| compound | space group | case | functional | remark | result |
|---|---|---|---|---|---|
| the reaction Cu(hfac)(vtms)* + O* → Cu(vtms)* + CF3C(O)2CHC(CF3)O* on Cu(111) | - | hfac: hexafluoroacetylacetonate, vtms: vinyltrimethylsilane, SiC5H12 | harmonic transition-state theory on optB88-vdW//rev-vdW-DF2 | the same calculation in rev-vdW-DF2 missed its lab check on barriers; only an estimate, as no saddle converged | lg(k_f/s⁻¹) at 200 °C, site-normalised, unit coverages 3.6; lg(k_f/s⁻¹) at 300 °C, site-normalised, unit coverages 5.1; lg(k_f/s⁻¹) at 400 °C, site-normalised, unit coverages 6.1; log10 of the site-normalized backward rate constant in s⁻¹ at unit coverages, 300 °C 8.6 |
| interstitial H in amorphous In-Mg oxide (In:Mg = 5:1) | - | 145-atom sample no. 6 | DFT-HSE06 | a learned potential made the glass; not checked against measurements; the RPA puts such levels lower in energy; the trap may ionise in a larger cell | E_c − E(+1/-1), lowest-energy site for each charge state -1.04 eV |
| C | #227 | V_C–N_C complex, -1 charge state, C_3v configuration | DFT-r2SCAN | - | interatomic distance d_N–C from the defect N, averaged over 3 adjacent C atoms 1.474 angstrom; net spin magnetic moment 2 μ_B |
| isolated Zr atom on defective free-standing ML GaSe (one V_Se, upper face) | - | - | RPBE on r2SCAN+rVV10 geometries | not checked against measurements; a trap on the path costs more to leave; from below, a trap on the path costs more to leave; assumes that the spin changes freely | through-layer migration barrier for an atom landing on the upper face, relative to its landing site 2.09 eV; bottom-to-top penetration barrier (E_b) from the as-landed adsorbed state 0.26 eV |
| the reaction RuOF4* → RuOF3* + F* on Ru(0001) precovered with 11.8 Si per nm² | - | 1.02 nm² cell | harmonic transition-state theory on rev-vdW-DF2 | this method missed its lab check on clean surfaces' barriers; the layer has a lower arrangement that the search missed; the surface itself rearranges; may be too fast, as any rise to the separated fragments isn't counted; further bonds break past the saddle | log₁₀ of the surface reaction probability per collision from the gas phase at 300 °C 0.0 |
| monoclinic Ga2O3 | - | Ag_Ga defect, charge -1, spin 1/2, on the Ga site with 6 O at a mean 2.00 Å, about C1 symmetry, nucleus: Ag with 6 O at 2.08 to 2.41 Å, part of the defect and with the most spin | DFT-HSE06 | - | Voronoi spin population of the atom 0.558 electrons; spin-up minus spin-down s occupation in the atom's PAW sphere -0.004 electrons; atomic p spin population ρ_p (PAW sphere) -0.004 electrons; d-orbital spin population in the atom's PAW sphere 0.576 electrons |
| amorphous Ga-Zn mixed oxide with a molar Ga-to-Zn ratio of 2:1 | - | O atom (bonded to 3 Ga at 1.80 to 2.04 Å), quenched sample no. 6, free of defects | LAK on r2SCAN geometries | such values missed their lab check; a learned potential made the glass | ¹⁷O NMR quadrupolar coupling parameter C_Q 5.55 MHz |
| substrate-free Hf0.5Zr0.5O2 film 6 cation layers thick, cut parallel to the (100) plane of the non-polar Pbcn crystal | - | orientation referred to a 4.9 Å × 5.7 Å × 5.2 Å cell, cation planes alternately Hf and Zr, 1 surface O replaced 1:1 with NH per 30 Å² on each face | HSE06 on r2SCAN+rVV10 geometries | not checked against measurements; it may have no barrier to the lower form; only metastable | surface formation energy (mean of both faces, relative to the crystal and free NH3 and H2O at 0 K) 2.49 J/m2; energy with respect to the bulk monoclinic (P21/c) phase and isolated NH3 and H2O molecules at 0 K 852.5 meV per cation |
| m-HfO2 | - | O_i–Ti_Hf complex, charge +1, spin 1/2, about C1 symmetry, nucleus: O with 2 Hf at 2.05 to 2.07 Å and 1 Ti at 2.08 Å, 3.19 Å from the atom with the most spin | r2SCAN on HSE06 geometries | in a test radical the isotropic part was over 25% off the all-electron value | isotropic part of the ¹⁷O hyperfine tensor -4.78 MHz; anisotropic part b of the ¹⁷O hyperfine interaction (A∥ = a_iso + 2b) -2.95 MHz |
| a free-standing (110) film of 6 cation layers cut from rutile (P42/mnm) TiO2 | - | 2×1 cell, bare, doped with 2 Gd for Ti and 1 O vacancy per 38 Å² cell, dopants in the middle layers | r2SCAN+rVV10 | not checked against measurements | layer-resolved mean bond-vector change on doping, cation layer 1 from either surface, face-averaged 0.02 angstrom; layer-resolved mean bond-vector change on doping, cation layer 2 from either surface, face-averaged 0.10 angstrom; layer-resolved mean bond-vector change on doping, cation layer 3 from either surface, face-averaged 0.62 angstrom |
| a shorted capacitor of polar (Pca21) ZrO2 (001) between WSi2(110) electrodes | - | 8 cation planes thick, tetragonal WSi2 strained to fit the film, abrupt single-domain model, polarization counted from cubic fluorite | TASK on r2SCAN+rVV10 geometries | the same calculation in r2SCAN+rVV10 missed its lab check; the electrode is strained by up to 7.2%; includes any change in the interface's bonding | Δφ_Bn on switching P from pointing toward the electrode to pointing away from it -1.18 eV |
| gallium arsenide GaAs | - | H_i–O_As complex, charge +1, spin 1/2, about Cs symmetry, nucleus: O with 1 H at 0.99 Å and 2 Ga at 2.02 to 2.03 Å, part of the defect, 3.24 Å from the atom with the most spin | r2SCAN on HSE06 geometries | this charge is never the stable one; in a test radical the isotropic part was over 25% off the all-electron value | isotropic part of the ¹⁷O hyperfine tensor -93.2 MHz; anisotropic part b of the ¹⁷O hyperfine interaction (A∥ = a_iso + 2b) -9.99 MHz |
| hexagonal La2O3 | P-3m1 | Al on La's site next to F on O's site, charge +1, on the O site with 6 La at 2.73 Å, atom: Al with 4 O at 1.80 to 1.81 Å, part of the defect | DFT-r2SCAN | - | net Bader charge on Al in the ground state 2.45 e |
| bare silicon (100) with p(2×2) dimer buckling | - | one impact of a neutral 25 eV N atom, normal incidence, impact line 1.79 Å from a top Si atom and 0.84 Å from another Si atom 1.4 Å below the top, slab at 0 K | r2SCAN molecular dynamics | one trajectory, not a mean | kinetic energy of the remaining atoms at the end of the simulation (324 fs) 8.23 eV; final ΔE_pot (t = 324 fs) 11.24 eV; accumulated damping loss E_damp to the surrounding solid at the last time step (t = 324 fs) 5.21 eV |
| hydroxylated anatase TiO2(001) at a terminal OH coverage of 4.7 nm⁻² | - | Si atom (in C7H20NSi, which has no bond to the surface; bonded to 3 C and N) of reacted SiMe3(NEt2) (turned into C7H20NSi (with H from the slab, with no bond to the surface)), adsorbate coverage of 0.78 per nm² | PBEsol ΔSCF on r2SCAN+rVV10 geometries | its lab check passed, but had no case like this; the real surface's full reconstruction is left out; other products may be lower | E_B(Si 2p3/2) (adsorbate-free surface E_vac = 0, calibrated to one experimental line) 107.21 eV |
| a-SiO2 with 4.1 surface OH sites per nm² | - | etch step (*O)3SiF + HF(g) + iPrOH(g) → (*O)2SiF2 + *OH + CH3(CH(CH3)(OH))(g) (HF breaking the Si-O back bond, with iPrOH as the proton's relay), cleavage of the 1.61 Å bond of the Si initially coordinated by F at 1.58 Å and O at 1.60, 1.61 and 1.63 Å, cell area 1.45 nm² | r2SCAN+rVV10 | this method missed its lab check on barriers; a higher saddle may lie on the way; one patch of a glass that a learned potential made; one site of one small amorphous model; the reference surface relaxed to a lower form; the surface is metastable, as it has a lower form | activation energy from the adsorbed state 0.96 eV |